First-principles data

reaction ScCp3(g) + 5/2 [AlI3]2(g) + 8 H2(g) → Al3Sc(s) + 2 AlCp(g) + CpH(g) + 15 HI(g) by r2SCAN+rVV10//rev-vdW-DF2 (remark: this method missed its lab check, putting depositions too far uphill) => electronic reaction energy ΔEr 20.66 eV, reaction free energy at 200 °C with each gas at 1 bar 15.23 eV, reaction free energy at 300 °C with each gas at 1 bar 14.22 eV, reaction free energy at 400 °C with each gas at 1 bar 13.23 eV
a-TiO2 with an OH site density of 4.1 sites/nm², trimethoxy(propyl)silane adsorbed, 1.46 nm² cell, gas at 10 Pa by transition-state theory on ωB97M-V//r2SCAN+rVV10 (remark: not checked against measurements; one patch of a glass that a learned potential made) => base-10 logarithm of the equilibrium fractional coverage of the intact adsorbate at 250 °C, without reactions -3.5
amorphous Ga-Zn mixed oxide with a molar Ga-to-Zn ratio of 1:5, O atom (neighbours Zn at 1.82 Å (which has 3 O), Zn at 2.00 Å (4 O), Zn at 2.06 Å (4 O), Zn at 2.16 Å (4 O); 2.46 Å from the defect) at an O vacancy (charge +2; the missing O was bonded to 4 Zn; nearest metals Zn at 2.1 Å, Zn at 2.3 Å, Zn at 2.3 Å, Zn at 2.4 Å and Zn at 2.9 Å) by HSE06 ΔSCF on r2SCAN geometries (remark: not checked against measurements; a learned potential made the glass; without the cell's charged background, about 0.2 eV higher per unit of positive charge) => O 1s core-level binding energy shift relative to the O average in the defect-free film 0.27 eV
TiBr4* + AlI2* -> AlBrI2* + TiBr3* on γ-TiAl(110) with Al termination by harmonic transition-state theory on RPBE//rev-vdW-DF2 (remark: may include the slab's own magnetism; further bonds break past the saddle) => log10 of the forward rate coefficient in s⁻¹ per surface site at 200 °C, for unit coverages of the reactants 8.3, log10 of the forward rate coefficient in s⁻¹ per surface site at 300 °C, for unit coverages of the reactants 9.1, log10 of the forward rate coefficient in s⁻¹ per surface site at 400 °C, for unit coverages of the reactants 9.6, log10 of the reverse rate constant in s⁻¹ at 300 °C, per site at unit coverages 9.8
SiMe(NMe2)3 adsorbed on α-cristobalite SiO2(101) with 4.9 single silanols per nm², coverage 0.61 per nm², intact by r2SCAN+rVV10 => deformation energy of the surface 0.26 eV, adsorbate distortion energy 0.11 eV, E_int between the deformed adsorbate and surface -1.41 eV, E_ads,nl (nonlocal dispersion part of the adsorption energy) -0.46 eV
AlNi (No. 221), Si replacing Al by DFT-PBEsol (remark: not checked against measurements) => ΔEf relative to the most stable Si site (Ni-rich limit set by E_f = 0 for a native defect) 0.00 eV, ΔEf relative to the most stable Si site (Al-rich limit set by E_f = 0 for a native defect) 0.00 eV, relative formation energy of Si (most stable site = 0) at chemical potentials midway between the two limits 0.00 eV
amorphous multicomponent oxide with In, Ga and Zn cations in a mole ratio of 1:4:1, Ga atom (bonded to 4 O; 2.81 Å from the defect) at an O vacancy holding two H (charge +2; as one H on metal and a hydroxyl; the missing O was bonded to 3 Ga; nearest metals Ga at 1.8 Å, Ga at 2.4 Å, Ga at 2.8 Å, Ga at 2.9 Å and Ga at 3.1 Å) by DFT-r2SCAN (remark: not checked against measurements; a learned potential made the glass; without the cell's charged background, about 0.2 eV higher per unit of positive charge; with the core hole its sign may differ) => ΔEB(Ga 1s, initial state) with respect to the pristine-film Ga average 0.51 eV, initial-state contribution to the Ga 1s binding energy shift, referenced to the same atom with no defect present 0.36 eV
the gas-phase oxidative addition Ru(C2H5)Cp(CO) + CH3CH2I → Ru(C2H5)2CpI(CO) by transition-state theory with Eckart tunneling on ωB97M-V//ωB97X-D3(BJ) (remark: this method missed its lab check on rates; may be far slower at low pressure; backside and radical paths weren't searched) => log₁₀ of the second-order rate constant (cm³ molecule⁻¹ s⁻¹) in the infinite-pressure limit at 100 °C -31.0, log₁₀ of the second-order rate constant (cm³ molecule⁻¹ s⁻¹) in the infinite-pressure limit at 200 °C -27.7, log₁₀ of the second-order rate constant (cm³ molecule⁻¹ s⁻¹) in the infinite-pressure limit at 300 °C -25.5, log₁₀ of the second-order rate constant (cm³ molecule⁻¹ s⁻¹) in the infinite-pressure limit at 400 °C -24.0
amorphous multicomponent oxide with In, Ga and Zn cations in a mole ratio of 1:1:2, O atom (bonded to 1 In, 1 Ga and 2 Zn; to 2 In and 2 Zn without the defect; 3.72 Å from the defect) at an O vacancy (charge +2; the missing O was bonded to 2 In and 2 Zn; nearest metals In at 2.0 Å, Zn at 2.4 Å, In at 2.5 Å, Zn at 3.2 Å and Zn at 3.3 Å) by HSE06 on r2SCAN geometries (remark: such values missed their lab check; a learned potential made the glass; includes a lasting rearrangement of the glass) => nuclear quadrupole coupling constant C_Q of ¹⁷O 2.75 MHz
scandium-doped Hf0.25Zr0.75O2, monoclinic P21/c polymorph, 6.25% cation-site substitution, 1.56% of O sites vacant as compensation, stress-free, one quasi-random Zr23Hf7Sc2O63 cell by r2SCAN+rVV10 (remark: not checked against measurements) => direction-averaged optical permittivity 4.77
(0001) surface of β-Si3N4 covered by 6.0 NH2 and 6.0 NH per nm², reaction N-H* + SiMe3Cl → N-SiMe2Cl* + CH4 (first ligand exchange), 1.50 nm² cell by r2SCAN+rVV10 => formed Si-N bond length in the final state (FS) 1.70 Å
Ta(CH3O)3 adsorbed on (10-11)-oriented ε-TaN terminated by nitrogen atoms by RPBE//rev-vdW-DF2 (remark: the same calculation in rev-vdW-DF2 missed its lab check) => formation energy (reference phases: Ta(s), CH4(g), H2O(g), H2(g)) 0.33 eV
In-doped wurtzite GaN with In on 8.33% of cation sites, (0001) film at -1% biaxial strain, one quasi-random Ga44In4N48 cell by r2SCAN+rVV10 (remark: not checked against measurements) => electromechanical coupling coefficient k_t² 1.4 %
hexafluoroacetylacetone (enol) adsorbed on bare RuO2(110), coverage 0.85 per nm², reacted: split into C5HO2F6 (on Ru) and H (on O), 1 O-H bond opened by rev-vdW-DF2 (remark: the same calculation in r2SCAN+rVV10 missed its lab check; other products may be lower) => energy of reactive adsorption from the gas phase, negative for exothermic adsorption -2.61 eV
the Σ29 (423)[11-2] symmetric tilt grain boundary in CsCl-type RuAl by DFT-r2SCAN => nearest-neighbor Al-Al distance (shortest) 2.69 Å, minimum Al–Ru separation 2.32 Å, nearest-neighbor Ru-Ru distance (shortest) 2.46 Å
Au(111) with 3.4 Br/nm² on the terrace, etch step *AuBr + *Br → AuBr2(g) (the Au is an adatom, and takes Br from the terrace), 1.16 nm² cell by r2SCAN+rVV10 (remark: not checked against measurements) => reaction energy excluding product desorption -0.50 eV
gas-phase reaction Mo(CH2CHCH2)4 → Mo(CH2CHCH2)2(CH2CHCH) + CH3CHCH2 by transition-state theory on PBE0-D3(BJ) with Lindemann falloff (remark: the same calculation in ωB97M-V missed its lab check on main-group rates) => log10 of the first-order rate constant in s⁻¹ at 300 °C under 100 Pa of N2 -6.6
Au substituting for Ni in amorphous Zr61Ni39, mean over sites by RPBE on r2SCAN geometries (remark: not checked against measurements; a learned potential made the glass; only 2 sites gave a value) => site-substitution energy against elemental bulk Au and Ni -0.16 eV
clean Rh(111) surface, surface Rh atom (bonded to 2 H and 9 Rh; 0.1 Å above the adsorbate-free surface's top heavy atom) beside the adsorbed product of the step SiH3* → SiH2* + H* (earlier: SiH4 dissociates at its bond to H), coverage 1.01 per nm² by r2SCAN+rVV10 (remark: two H had left the Si atom beforehand, which the equation doesn't show; the product may have lower forms) => length of the shortest rhodium–hydrogen bond 1.84 Å, max. Rh-H bond distance 1.85 Å, shortest Rh–Rh bond 2.62 Å, upper end of the Rh–Rh bond-length range 2.74 Å
AlH2(Me-amd)* decomposition to AlH2* and Me-amd* over Al/Co-terminated CoAl(110), Me-amd: N,N'-dimethylacetamidinate by harmonic transition-state theory on rev-vdW-DF2 (remark: this method missed its lab check on barriers; the path may rise further; a much lower path may exist; only an estimate, as no saddle converged) => log10 of the rate constant of the forward reaction in s⁻¹ at 200 °C -3.8, log10 of the rate constant of the forward reaction in s⁻¹ at 300 °C -1.4, log10 of the rate constant of the forward reaction in s⁻¹ at 400 °C 0.2, log10 of the reverse rate constant in s⁻¹ at 300 °C, per site at unit coverages 7.1, log10 of the reaction probability per incident gas molecule at 300 °C 0.0
star-C4 adsorbed on Si-terminated C54-TiSi2(111), star-C4: three bare carbon atoms around a fourth by rev-vdW-DF2 (remark: this method missed its lab check) => formation energy w.r.t. CH4(g) + H2(g) 6.53 eV
gaseous TaCl(OH), name: chloro(hydroxo)tantalum by ωB97X-D3(BJ) (remark: a ground state's spin is unsure) => interatomic distance d(Ta-Cl) 2.324 Å, interatomic distance d(Ta-O) 1.878 Å, Cl–Ta–O angle 179 °
the reaction O2* → 2 O* on Si-terminated hexagonal MoSi2(10-11) by r2SCAN+rVV10//rev-vdW-DF2 (remark: not checked against measurements) => energy of reaction with all species adsorbed separately -4.28 eV
the gas-phase dissociation SiCl(NH2)⁻ → Si(NH2)⁻ + Cl by ωB97M-V//ωB97X-D3(BJ) (remark: not checked against measurements; a ground state's spin is unsure) => dissociation energy at 0 K 4.75 eV